Simulation summary

Within GGA-PBEsol, MgCuAl (#74) (wavelength: 250, thickness: 10) is found to have a minimum plasma energy over polarizations of 5.47 eV, a R(250 nm) of 65 %, a LSPR quality factor −ε′/ε″ (λ = 250 nm) of 1.35, a L* of 90, an a* of 1 and a CIE b* of -1.
Within GGA-PBEsol, SrMg7P (#107) (wavelength: 532, thickness: 10) is found to have a minimum plasma energy over polarizations of 2.38 eV, a principal plasma energy ratio ħω_p,mid/ħω_p,max of 1, a R(532 nm) of 73 %, a LSPR quality factor −ε′/ε″ (λ = 532 nm) of 1.31, a L* of 89 and an a* of 1.
NaPtB (Pbam) (wavelength: 413, thickness: 10) was studied in r²SCAN, where its minimum plasma energy over polarizations equals 2.87 eV, its R(413 nm) equals 38 %, its LSPR quality factor −ε′/ε″ (λ = 413 nm) equals 0.00, its L* equals 48, its a* equals 0.00 and its CIE b* equals -21.
Within r2SCAN+rVV10, InTe-II is found to have a minimum plasma energy over polarizations of 6.80 eV, a solar absorptance α_s (flat surface) of 38 %, a LSPR quality factor −ε′/ε″ (λ = 532 nm) of 0.00, a R(532 nm) of 50 % and a visible light transmittance of a film 10 nm thick of 29 %.
Within GGA-PBEsol, Li2Hg2Al (I4mm) (wavelength: 350, thickness: 10) is found to have a minimum plasma energy over polarizations of 6.52 eV, a principal plasma energy ratio ħω_p,mid/ħω_p,max of 1, a R(350 nm) of 72 %, a LSPR quality factor −ε′/ε″ (λ = 350 nm) of 1.57, a L* of 93 and an a* of -2.
Within r2SCAN+rVV10, Rb2Te7 (P4/m) is found to have a minimum plasma energy over polarizations of 1.69 eV, a solar absorptance α_s (flat surface) of 27 %, a LSPR quality factor −ε′/ε″ (λ = 1064 nm) of 5.11, a R(1064 nm) of 88 %, a visible light transmittance of a film 10 nm thick of 71 % and a difference in reflectivity between polarization directions at a wavelength of 1064 nm of 21 points.
Li3Sr2Al (#194) (wavelength: 300, thickness: 10) was studied in GGA-PBE, where its minimum plasma energy over polarizations equals 2.52 eV, its R(300 nm) equals 40 %, its LSPR quality factor −ε′/ε″ (λ = 300 nm) equals 0.70, its L* equals 85, its a* equals -1 and its CIE b* equals 2.
BaIn2P (#129) (wavelength: 633, thickness: 10) was studied in r²SCAN, where its minimum plasma energy over polarizations equals 1.91 eV, its principal plasma energy ratio ħω_p,mid/ħω_p,max equals 1, its R(633 nm) equals 44 %, its LSPR quality factor −ε′/ε″ (λ = 633 nm) equals 0.00, its L* equals 72 and its a* equals -1.
Within r2SCAN+rVV10, rock salt ZrN is found to have a minimum plasma energy over polarizations of 8.93 eV, a solar absorptance α_s (flat surface) of 10 %, a LSPR quality factor −ε′/ε″ (λ = 633 nm) of 10.57 and a R(633 nm) of 95 %.
Within GGA-PBE, WRePt2 (#123) (wavelength: 633, thickness: 10) is found to have a minimum plasma energy over polarizations of 5.47 eV, a R(633 nm) of 61 %, a LSPR quality factor −ε′/ε″ (λ = 633 nm) of 0.02, a L* of 82, an a* of 0.00 and a CIE b* of -1.
Nb2Pd (#69) (wavelength: 633, thickness: 10) was studied in GGA-PBEsol, where its minimum plasma energy over polarizations equals 5.25 eV, its R(633 nm) equals 67 %, its LSPR quality factor −ε′/ε″ (λ = 633 nm) equals 0.33, its L* equals 84, its a* equals 0.00 and its CIE b* equals 5.
Within r²SCAN, Pd2TeSe6 (R-3) (wavelength: 633, thickness: 10) is found to have a minimum plasma energy over polarizations of 4.97 eV, a principal plasma energy ratio ħω_p,mid/ħω_p,max of 1, a R(633 nm) of 77 %, a LSPR quality factor −ε′/ε″ (λ = 633 nm) of 0.94, a L* of 90 and an a* of -2.
AgO (#66) was studied in r²SCAN, where its minimum plasma energy over polarizations equals 2.09 eV, its solar absorptance α_s (flat surface) equals 53 % and its visible light transmittance of a film 200 nm thick equals 0.0 %.
Within r²SCAN, Li2MgPb3 (#65) is found to have a minimum plasma energy over polarizations of 8.18 eV, a solar absorptance α_s (flat surface) of 10 %, a LSPR quality factor −ε′/ε″ (λ = 633 nm) of 6.65, a R(633 nm) of 94 %, a visible light transmittance of a film 10 nm thick of 46 % and a difference in reflectivity between polarization directions at a wavelength of 633 nm of 2 points.
Within r²SCAN, NiP3 (Im-3) (wavelength: 633, thickness: 10) is found to have a minimum plasma energy over polarizations of 2.66 eV, a principal plasma energy ratio ħω_p,mid/ħω_p,max of 1, a bandwidth of hyperbolic dispersion of 0.00 eV and a difference in reflectivity between polarization directions at a wavelength of 633 nm of 0 points.
Zr2Se3 (#71) was studied in r2SCAN+D4, where its minimum plasma energy over polarizations equals 2.62 eV, its LSPR quality factor −ε′/ε″ (λ = 633 nm) equals 0.00, its R(633 nm) equals 21 % and its solar absorptance α_s (flat surface) equals 53 %.
Within r²SCAN, Li2CaRh (#225) is found to have a minimum plasma energy over polarizations of 4.52 eV, a solar absorptance α_s (flat surface) of 37 %, a LSPR quality factor −ε′/ε″ (λ = 633 nm) of 0.00, a R(633 nm) of 53 %, a visible light transmittance of a film 10 nm thick of 17 % and a difference in reflectivity between polarization directions at a wavelength of 633 nm of 0 points.
Within r²SCAN, YZrN2 (#141) is found to have a minimum plasma energy over polarizations of 5.71 eV, a solar absorptance α_s (flat surface) of 32 %, a LSPR quality factor −ε′/ε″ (λ = 633 nm) of 3.43, a R(633 nm) of 80 % and a visible light transmittance of a 10 nm thick film of 91 %.
Within r2SCAN+rVV10, LiBaBiTe (P4/nmm) is found to have a minimum plasma energy over polarizations of 0.07 eV, a solar absorptance α_s (flat surface) of 51 %, a LSPR quality factor −ε′/ε″ (λ = 633 nm) of 0.00 and a R(633 nm) of 32 %.
Pd2GaAl2 (#164) (wavelength: 633, thickness: 10) was studied in GGA-PBE, where its minimum plasma energy over polarizations equals 4.66 eV, its R(633 nm) equals 58 %, its LSPR quality factor −ε′/ε″ (λ = 633 nm) equals 0.21, its L* equals 78, its a* equals 1 and its CIE b* equals 7.
Within r²SCAN, SrCaN (#160) is found to have a minimum plasma energy over polarizations of 0.98 eV, a solar absorptance α_s (flat surface) of 69 %, a LSPR quality factor −ε′/ε″ (λ = 633 nm) of 0.00, a R(633 nm) of 21 % and a visible light transmittance of a film 10 nm thick of 65 %.
KIn2S3 (P-3m1) was studied in r2SCAN+rVV10, where its minimum plasma energy over polarizations equals 0.89 eV, its solar absorptance α_s (flat surface) equals 64 %, its LSPR quality factor −ε′/ε″ (λ = 633 nm) equals 0.00, its R(633 nm) equals 14 %, its visible light transmittance of a film 10 nm thick equals 73 % and its difference in reflectivity between polarization directions at a wavelength of 633 nm equals 27 points.
Within r2SCAN+rVV10, Na3Cu4Se4 (#12) is found to have a minimum plasma energy over polarizations of 0.31 eV, a solar absorptance α_s (flat surface) of 70 %, a LSPR quality factor −ε′/ε″ (λ = 633 nm) of 0.00 and a R(633 nm) of 21 %.
SrPd (#221) (wavelength: 633, thickness: 10) was studied in GGA-PBE, where its minimum plasma energy over polarizations equals 3.30 eV, its R(633 nm) equals 62 %, its LSPR quality factor −ε′/ε″ (λ = 633 nm) equals 0.56, its L* equals 81, its a* equals 0.00 and its CIE b* equals 12.
Nb4FeSi (#124) (wavelength: 633, thickness: 200) was studied in r²SCAN, where its minimum plasma energy over polarizations equals 1.76 eV, its principal plasma energy ratio ħω_p,mid/ħω_p,max equals 0.73, its R(633 nm) equals 58 %, its LSPR quality factor −ε′/ε″ (λ = 633 nm) equals 0.00, its L* equals 81 and its a* equals 0.00.
CsKAu (C2/m) was studied in r²SCAN, where its minimum plasma energy over polarizations equals 1.64 eV, its solar absorptance α_s (flat surface) equals 67 %, its visible light transmittance of a film 200 nm thick equals 4 % and its principal plasma energy ratio ħω_p,mid/ħω_p,max equals 0.82.
Within r²SCAN, Rb3I2 (#166) is found to have a minimum plasma energy over polarizations of 0.06 eV, a solar absorptance α_s (flat surface) of 78 %, a LSPR quality factor −ε′/ε″ (λ = 633 nm) of 0.03, a R(633 nm) of 17 %, a difference in reflectivity between polarization directions at a wavelength of 633 nm of 48 points and a principal plasma energy ratio ħω_p,mid/ħω_p,max of 1.
Within GGA-PBEsol, KIrB (#129) (wavelength: 633, thickness: 10) is found to have a minimum plasma energy over polarizations of 1.24 eV, a principal plasma energy ratio ħω_p,mid/ħω_p,max of 1, a R(633 nm) of 20 %, a LSPR quality factor −ε′/ε″ (λ = 633 nm) of 0.00, a L* of 52 and an a* of -5.
Within r²SCAN, SrPtP (#187) (wavelength: 633, thickness: 10) is found to have a minimum plasma energy over polarizations of 1.52 eV, a width of the transparency window above the lowest plasmon of 0.00 eV, a R(633 nm) of 59 %, a LSPR quality factor −ε′/ε″ (λ = 633 nm) of 0.99, a L* of 80 and an a* of 0.00.
MgPt2Al2 (#164) (wavelength: 633, thickness: 10) was studied in GGA-PBEsol, where its minimum plasma energy over polarizations equals 5.98 eV, its R(633 nm) equals 50 %, its LSPR quality factor −ε′/ε″ (λ = 633 nm) equals 0.34, its L* equals 70, its a* equals 9 and its CIE b* equals -10.
SrCu3O4 (#47) was studied in r²SCAN, where its minimum plasma energy over polarizations equals 0.34 eV, its solar absorptance α_s (flat surface) equals 51 %, its LSPR quality factor −ε′/ε″ (λ = 633 nm) equals 0.70, its R(633 nm) equals 38 % and its visible light transmittance of a film 10 nm thick equals 88 %.
Within r²SCAN, TaBr2F (#12) is found to have a minimum plasma energy over polarizations of 0.12 eV, a solar absorptance α_s (flat surface) of 75 %, a LSPR quality factor −ε′/ε″ (λ = 633 nm) of 0.00, a R(633 nm) of 25 % and a visible light transmittance of a film 10 nm thick of 79 %.